compound & system & method & remark & log10 of the desorption rate constant of the gaseous product in s⁻¹ at 250 °C \\
\hline
a-SiO$_{2}$ with an OH site density of 4.1 sites/nm² & reaction O-H* + TaCl5 → O-TaCl4* + HCl, 1.45 nm² cell, gas at 10 Pa & transition-state theory on HSE06-D3(BJ)//r²SCAN+rVV10 & not checked against measurements; one patch of a glass that a learned potential made; the slab has a lower form & 13.0 \\